First-principles data

Compound, Symmetry, Method, Remark, Enthalpy of mixing ΔH_mix from the P63mc end members AlN and AlAs [meV per atom]
Al3As2N, Cmc2_1, rMS-RPBEl, doubtful: it includes the strain energy of another functional's geometry, 134.6